First-principles data

Task: estimate the r2SCAN+rVV10 result for PrCd(100) on NdPt₂(100), fit 3.
Answer: work of interfacial separation 3.03 J m⁻², shortest nearest-neighbor distance across the interface 2.80 Å and Φ(PrCd) − Φ(NdPt₂) -0.884 eV